{"compound": "α-cristobalite GeO₂", "system": "Sb substituting for Ge (Sb_Ge), 1 in 8", "method": "r2SCAN+rVV10", "computed widest gap near the Fermi level [eV]": 1.733, "computed gap between filled and empty levels [eV]": 0.866, "measured": "undoped GeO2 (rutile, P42/mnm): optical gap = 5.35 eV (direct-allowed transition)"}
{"compound": "Y₃Pt", "space_group": "Pnma", "system": "(001) surface plane, 6.4 Å film", "method": "HISS", "remark": "doubtful", "work function [eV]": 3.45}
{"compound": "InGaSb₂", "space_group": "Pmc2₁", "method": "PET-MAD-S 1.6 (machine-learned potential)", "remark": "without LO-TO splitting", "highest zone-center phonon frequency [cm-1]": 207}
{"compound": "Ag₈Cu", "system": "(001)-oriented film, about 11 Å thick ({311} on the underlying cubic axes), with Zn for the outermost Ag", "method": "DFT-PBEsol", "density of states within about 0.2 eV of the Fermi level [states/eV per atom]": 0.338}
{"compound": "FrRbCu₂Te₂", "space_group": "Cm", "method": "r2SCAN+rVV10", "mean electron effective mass [m_e]": 0.24}
{"compound": "AgMnO₄", "space_group": "P2₁/c", "system": "(010) surface plane, 12.5 Å film", "method": "DFT-r2SCAN", "electron affinity [eV]": 5.67}
{"compound": "Ga4BiSb3", "space_group": "P-43m", "method": "DFT-r2SCAN", "density [g/cm³]": 5.982, "mean distance to the nearest neighbour [Å]": 2.673, "lattice constant a [Å]": 6.187, "mean distance from Sb to its 4 nearest neighbours [Å]": 2.666, "mean distance from Bi to its 4 nearest neighbours [Å]": 2.717}
{"compound": "Ni₅S₇O", "space_group": "Cm", "method": "HSE12s", "density of states within about 0.4 eV of the Fermi level [states/eV per atom]": 0.253}
{"compound": "Ti₄Co₃Pd", "space_group": "R3̄m", "system": "(112̄0) surface plane, 10.6 Å film", "method": "EAM (force field)", "surface energy [J/m2]": 1.58}
{"compound": "Ti₅Sn₃", "space_group": "P6₃/mcm", "system": "Ge substituting for Sn (Ge_Sn), 1 in 12", "method": "DFT-r2SCAN", "density of states within about 0.4 eV of the Fermi level [states/eV per atom]": 0.815}
{"compound": "NiAl2", "space_group": "C2/m", "system": "(100) surface, 6.4 Å film", "method": "DFT-r2SCAN", "remark": "doubtful", "density of states within about 0.2 eV of the Fermi level [states/eV per atom]": 0.464}
{"compound": "Nb₃TaC₃", "space_group": "Cmcm", "method": "PET-OMAD-S (machine-learned potential)", "formation energy [eV/atom]": -0.63}